When Pd2SiGe in P2_1 (-3% strain along [010], no Poisson relaxation) is calculated with r²SCAN (remark: doubtful: it relaxed to a cell whose proportions differ from the given one's by over 8%), the density of states within about 0.2 eV of the Fermi level is 0.255 states/eV per atom, the energy relative to the unstrained cell is 12.41 meV/atom and the uniaxial stress, positive in tension is -8.588 GPa.